Calculated properties

rev-vdW-DF2 predicts that an ordered monolayer of the phosphonic acid C18H39O3P (R-PO(OH)2 → RPO3* + H2, R = octadecyl) on bare Rh(111) (3.22 molecules per nm², 1 per cell) (remark: this kind of calculation missed its lab check) has a monolayer thickness (from the uncoated surface's top atom to the molecules', not counting H) of 16.1 Å.